Computed values

[DFT (r2SCAN)] amorphous In-Ga-Zn oxide (In:Ga:Zn = 1:3:2), O atom (bonded to 1 In, 1 Ga and 2 Zn; 3.32 Å from the defect) at interstitial H (charge +1; as a hydroxyl; nearest metals Zn at 2.2 Å, Zn at 2.4 Å, Ga at 2.4 Å, Zn at 2.5 Å and Zn at 2.5 Å) (remark: such values missed their lab check; a learned potential made the glass): ¹⁷O quadrupole coupling constant (C_Q) = -3.21 MHz, electric-field-gradient (EFG) asymmetry η = 0.67
[r2SCAN + T-matrix and Boltzmann transport] zinc-blende InP [F-43m], Ca dopant on an In site, q = -1, without phonon-carrier scattering (remark: this method missed its lab check on dopants that give free carriers; the defect's scattering is probably a little low): lattice thermal conductivity at 300 K for a defect concentration of 1 × 10¹⁷ cm⁻³ = 63.8 W/m·K, κ_L at 300 K with 1 × 10¹⁸ defects/cm³ = 60.1 W/m·K, phonon thermal conductivity at 300 K and a defect density of 1 × 10¹⁹ cm⁻³ = 43.6 W/m·K, lattice thermal conductivity at 300 K for a defect concentration of 1 × 10²⁰ cm⁻³ = 22.1 W/m·K, lattice thermal conductivity (LTC) with 1 × 10^21 defects/cm^3 at T = 300 K = 8.65 W/m·K
[rev-vdW-DF2] dissociation of adsorbed NH2NH into adsorbed NHNH and H on Mo(321) (remark: this method missed its lab check): activation energy from the adsorbed reactant = 0.80 eV
[rev-vdW-DF2] pseudomorphic Au on Rh(111) (remark: the same calculation in r2SCAN+rVV10 missed its lab check on wetting): wetting energy per atom for monolayer 1 (relative to unstrained bulk metal, negative if wetting is favorable) = -0.28 eV, ΔE per atom for adding monolayer 2 from unstrained bulk metal = 0.08 eV, ΔE per atom for adding monolayer 3 from unstrained bulk metal = 0.16 eV, change in surface energy on adding the first monolayer, relative to the bulk metal = -0.72 J m⁻², monolayer binding energy per adatom, relative to atoms in vacuum, for the first ML (> 0 if bound) = 3.65 eV, energy change per atom on swapping the first monolayer with the substrate's outermost layer = 0.86 eV